Computed values

At the DFT (r2SCAN) level, Cu2MnSe4 [Imma] shows a net moment of 0.4 μB per atom.

According to Boltzmann equation in r2SCAN, monoclinic CaGd2Te4 [P2/m] has a share of the lattice thermal conductivity that is tunnelling between modes at 300 K by the Boltzmann equation in r2SCAN of 2.95 % and a mean width of the phonons, as a share of their frequency, at 300 K by the Boltzmann equation in r2SCAN of 1.30 %.

According to Boltzmann equation in r2SCAN, tetragonal Ag2CdGeTe4 [I-4] has a share of the lattice thermal conductivity that is tunnelling between modes at 300 K by the Boltzmann equation in r2SCAN of 8.00 %, a ratio of the lattice thermal conductivity in r2SCAN at 300 K in the best direction to that in the worst of 1.02, a lattice thermal conductivity in r2SCAN at 300 K in the worst direction of 1.08 W/(m K), a mean width of the phonons, as a share of their frequency, in r2SCAN at 300 K of 5.0 % and a mean lattice thermal conductivity at 300 K by the Boltzmann equation in r2SCAN of 1.09 W/(m K).

At the r2SCAN, from the optical spectrum level, orthorhombic La3Hg13 [Amm2] shows a plasma energy of the free electrons of 3.28 eV.

According to r2SCAN, from the optical spectrum, orthorhombic Pr3RuGe2 [Pnma] has a plasma energy of the free electrons of 1.51 eV.

According to HSE06+D3, trigonal Bi4SnS7 [P-3m1] has a volume of 25 Å³ per atom.

According to Boltzmann equation in r2SCAN+rVV10, with Sr's mass set to 138.9, trigonal SrPdTeO6 [P312] (temperature: 300, mass of: Sr, mass: 138.9) has a share of the lattice thermal conductivity that is tunnelling between modes at 300 K by the Boltzmann equation in r2SCAN, with one element's mass changed of 1.42 %, a share of the heat-carrying phonons' scattering that is by four-phonon collisions at 300 K by the Boltzmann equation in r2SCAN, with one element's mass changed of 5.7 %, a free path beyond which half of the heat is carried at 300 K by the Boltzmann equation in r2SCAN, with one element's mass changed of 29.9 nm, a lattice thermal conductivity along a at 300 K by the Boltzmann equation in r2SCAN, with one element's mass changed of 11.34 W/(m K), a lattice thermal conductivity along b at 300 K by the Boltzmann equation in r2SCAN, with one element's mass changed of 11.34 W/(m K) and a lattice thermal conductivity along c at 300 K by the Boltzmann equation in r2SCAN, with one element's mass changed of 5.48 W/(m K).

According to r2SCAN+rVV10, without spin-orbit coupling, over all directions, triclinic KSnO2 [P-1] has a mean electron mass of 0.81 electron masses.

At the DFT (r2SCAN) level, cubic Ag3ZnIn [P2_13] shows a volume of 18 Å³ per atom.

According to DFT (r2SCAN), monoclinic CaGe3Se4 [Pm] has an electronic permittivity by r2SCAN of 15.15.

According to DFT-PBEsol, Ni3Sn4 [C2/m] has a shear modulus of 55 GPa and a Young's modulus of 143 GPa. Experimentally, it has a shear modulus of 45 GPa and a Young's modulus of 133.3 GPa (monoclinic).

At the r2SCAN+U level, orthorhombic Mg2CoV2O8 [Cmce] shows a mean linear thermal expansion at 300 K in the full quasi-harmonic approximation by r2SCAN+U of 8.4 10⁻⁶/K and a share of the positive part of the expansion at 300 K that modes with a negative Grüneisen parameter cancel, by r2SCAN+U of 0.00 %.

According to DFT-PBEsol, tetragonal MgHf4N5 [I4/m] has a shear modulus of 182 GPa and a Young's modulus of 441 GPa.

According to DFT (r2SCAN), the (111) surface of Ta2BC [Cmcm] has a work function of 4.0 eV.

At the r2SCAN+rVV10 level, orthorhombic CdAsP [Pna2_1] shows a change of the mean refractive index with pressure of -2.40 10⁻³ per GPa, a largest stress-optic coefficient of 49.27 per TPa, a largest acousto-optic figure of merit for longitudinal sound of 21.31 10⁻¹⁵ s³/kg and a largest Brillouin figure n⁷p²/ρv of 292 10⁻⁹ m² s/kg.

At the r2SCAN+U level, monoclinic MgMnGe2O6 [C2/c] shows a volume of 11 Å³ per atom.

At the r2SCAN+U level, NiAsO3 [P1] shows a free path beyond which half of the heat is carried at 300 K by the Boltzmann equation in r2SCAN+U of 41.1 nm and a share of the heat-carrying phonons' scattering that is by four-phonon collisions at 300 K by the Boltzmann equation in r2SCAN+U of 5.0 %.

At the DFT (r2SCAN) level, the tetragonal Li2ZnSiTe4 (101) surface [I-42m] shows a surface energy of 0.3 J/m².

According to DFT (r2SCAN), tetragonal YAgIn2 [I4/mmm] has a resistivity times mean free path of 18.8 10⁻¹⁶ Ω m², a resistivity times mean free path, along the best axis of 15.8 10⁻¹⁶ Ω m², a resistivity times mean free path, along the worst axis of 30.8 10⁻¹⁶ Ω m² and a spin polarisation of the current, negative for the minority spin of 0.00 %.

At the r2SCAN+U level, tetragonal Cs2V5O13 [I4mm] (remark: without LO-TO splitting) shows a top optical phonon of 1036 cm⁻¹.

At the DFT (r2SCAN) level, monoclinic Pd5Se [C2/m] shows a density of 11.00 g/cm³, an energy above competing phases of 48 meV/atom, a cohesive energy of 3.93 eV/atom and a states at Fermi level of 0.80 per eV per atom.

At the DFT (r2SCAN) level, tetragonal ordered Hg0.2Cd0.8Te [I-4] shows a volume of 35 Å³ per atom.

According to r2SCAN+rVV10 with independent particles and HSE06's gap, at 589 nm, HfGeO4 [I41/a] (gap: HSE06, wavelength: 589, thickness: 500) has a refractive index at 589 nm, if that lies below the direct gap of 2.03 and a birefringence at 589 nm, if that lies below the direct gap of 0.050.

At the Boltzmann equation in PBEsol level, orthorhombic Zn2NI [Pnma] (temperature: 300) shows a mean lattice thermal conductivity at 300 K by the Boltzmann equation in PBEsol of 1.53 W/(m K), a lattice thermal conductivity in its worst direction at 300 K by the Boltzmann equation in PBEsol of 1.32 W/(m K), a ratio of the best direction's lattice thermal conductivity to the worst's at 300 K by the Boltzmann equation in PBEsol of 1.41, a mean width of the phonons, as a share of their frequency, at 300 K by the Boltzmann equation in PBEsol of 5.60 % and a share of the lattice thermal conductivity that is tunnelling between modes at 300 K by the Boltzmann equation in PBEsol of 18.00 %.